DFT results

ZnSe:Li (F-43m, N_Li = 3.4×10²⁰ cm⁻³, 1.56% of Zn sites) (periodic array of neutral dopants, at the undoped r2SCAN lattice, no spin-orbit coupling) was studied in r2SCAN meta-GGA (remark: not checked against measurements), where its impurity potential seen by holes 0.13 eV from E$_V$ at a crystal momentum transfer of 0.48 Å⁻¹ (rms matrix element × V$_{cell}$) equals 25 eV Å³.

F-43m ZnTe with [Sb_Te] = 1.1×10²¹ cm⁻³ (6.25% of Te sites) (periodic array of neutral dopants, at the undoped r2SCAN+rVV10 lattice, no spin-orbit coupling) was studied in HSE06 on r2SCAN geometries (remark: not checked against measurements), where its impurity potential seen by holes 0.23 eV from E$_V$ at a crystal momentum transfer of 0.73 Å⁻¹ (rms matrix element × V$_{cell}$) equals 160 eV Å³.